According to ωB97M-V//r2SCAN+rVV10, the reaction OH* + H2O2 → OOH* + H2O (surface group's replacement) on hydroxylated hexagonal La2O3(0001) at a coverage of 10.0 OH per nm² (in-plane supercell area 1.20 nm²) (remark: not checked against measurements) has a binding energy before reaction (negative if bound) of -1.20 eV and a reaction energy from separated reactants to separated products, best site found of -0.48 eV. At the RPBE//r2SCAN+rVV10 level, the reaction N-SiH2Me* + NH3 → N-SiHMe(NH2)* + H2 (co-reactant's ligand exchange; following N-H* + SiH3Me → N-SiH2Me* + H2; the grafted Si is bonded to one NH of the surface) on β-Si3N4(0001) functionalized with 6.0 NH2 and 6.0 NH per square nanometer (A_cell = 1.50 nm²) (remark: not checked against measurements) shows an initial-state adsorption energy ΔE_ads (negative if energetically favourable) of 0.10 eV, a reaction energy from separated reactants to separated products of -0.18 eV, an overall reaction energy at the most favourable site found (isolated reactants → isolated products) of -0.25 eV, a ΔE_rxn from separated reactants to products still adsorbed on the surface of -0.16 eV and an E_des of the gas-phase product of -0.02 eV.